r²SCAN predicts that WSi in P4/nmm (remark: without LO-TO splitting) has a maximum zone-center phonon frequency (no LO-TO splitting) of 390 cm⁻¹.
HSE06 predicts that ordered Ta0.5Nb0.5W0.5Mo0.5 in I4/mmm (remark: without LO-TO splitting) has a maximum zone-center phonon frequency (no LO-TO splitting) of 254 cm⁻¹.
HSE06 gives rocksalt ScSe in Fm-3m ((001) in-plane biaxial strain of -1%) (remark: without LO-TO splitting) a maximum zone-center phonon frequency (no LO-TO splitting) of 263 cm⁻¹.
PET-OMat-S (machine-learned potential) gives PbCuAgSiTe4 in I-4 (remark: without LO-TO splitting) a maximum zone-center phonon frequency (no LO-TO splitting) of 325 cm⁻¹.